First-principles data

When triclinic Si3GeN4SeO in #1 (P1 order with 42% unlike pairs) is calculated with RPBE (remark: doubtful: it includes the strain energy of another functional's geometry), the formation energy is -0.81 eV/atom. We ran PBE on tetragonal Sr2TiZrO6 in #123 and found that its formation energy is -3.19 eV/atom. When Ni3InBi in P-6m2 is calculated with LDA, the formation energy is 0.13 eV/atom. We ran revTPSS on cubic Heusler Mn3Ge in Fm-3m (remark: doubtful: it includes the strain energy of another functional's geometry) and found that its formation energy is -0.23 eV/atom.